First-principles data

## monoclinic VRb2I4Cl2 (C2/m)
r2SCAN+U+rVV10 results
remark: not an altermagnet
transport spin polarization for the optimal current direction: 0.00 %
largest altermagnetic band splitting: 0.00 eV
mean altermagnetic spin-splitting energy ⟨ΔE⟩: 0.000 eV

## orthorhombic Sn2Ga2O5 (Pbcn)
r2SCAN+rVV10 results
calculated density: 6.08 g cm⁻³
E_compound − E_competing phases: 39 meV per atom
E_coh per atom: 4.83 eV per atom

## monoclinic MoV2O6 (P21/c)
r2SCAN+U results
maximum local magnetic moment: 1.03 Bohr magnetons
magnetization: 0.50 T
E(lowest non-FM order) − E(FM): 11 meV per magnetic atom

## monoclinic WPtSe3 (P21)
r2SCAN+rVV10 results
magnetic moment per atom: 0.0 μB/atom